- BaNiN (Pnma): r2SCAN B/G 2.34, compressional wave velocity 4.08 km s⁻¹, shear sound velocity 2.13 km s⁻¹, Debye-averaged speed of sound 2.38 km s⁻¹, characteristic Debye temperature Θ 262 K, minimum lattice thermal conductivity 0.63 W m-1 K-1
- Bi$_2$Cu$_2$O$_2$TeS (P4mm): r2SCAN B/G 2.50, compressional wave velocity 3.79 km s⁻¹, shear sound velocity 1.94 km s⁻¹, Debye-averaged speed of sound 2.17 km s⁻¹, characteristic Debye temperature Θ 247 K, minimum lattice thermal conductivity 0.62 W m-1 K-1